Within GGA-PBEsol, a P atom occupying a Se lattice site (PSe) in zinc-blende MgSe (1 of 16 replaced) is found to have a unit-cell edge length a of 5.932 angstrom, an average bond length at the dopant site (4 nearest neighbors) of 2.522 angstrom and a volume change per atom of -0.195 %.